First-principles data

[r2SCAN+rVV10] BPSG with an atomic ratio B:P:Si = 3:2:14 (modeled as Si₂₈B₆P₄O₇₅), reaction P=O + NH3 → P(NH2)-OH of one molecule with one P=O bond, at one 1.46 Å bond picked for a low product, with the attacked P bonded to 4 O, and the double bond's O to 1 P (remark: barely checked against measurements; the glass is a bond-switching model; probably about 0.2 eV too low, to judge by coupled cluster on molecules): relative TS energy ΔETS (w.r.t. the gas-phase reactant and guest-free glass) = 1.96 eV
[LC-ωPBE-D3(BJ)/SMD//B3LYP-D4] silicon–hydrogen bond cleavage in SiH₃-H by HF under aqueous conditions, with 3 extra explicit water molecules and 1 M etchant, via an associative route (remark: this method missed its lab check): free energy of activation ΔG_act (25 °C, max. rise from reactants or any prior minimum) = 83.2 kJ mol⁻¹, base-10 logarithm of the per-bond Eyring rate in s⁻¹ at 25 °C and an etchant concentration of 1 mol L⁻¹ = -1.8